Simulation summary

1. O3(ads) → O2(ads) + O(ads) on Ir(111) at a PF3 precoverage of 2.9 nm⁻², simulation cell of 1.03 nm² in the surface plane: r2SCAN+rVV10//rev-vdW-DF2 (remark: not checked against measurements; a stray imaginary mode, so a lower structure may lie near; an adsorbed state may be short-lived; it may split as it lands) reaction energy with each species adsorbed separately -2.18 eV
2. single Mn adatom on the Mo(110) surface, unreacted with the surface: RPBE (remark: the same calculation in r2SCAN+rVV10 missed its lab check) binding energy relative to the free atom (positive = bound) 2.85 eV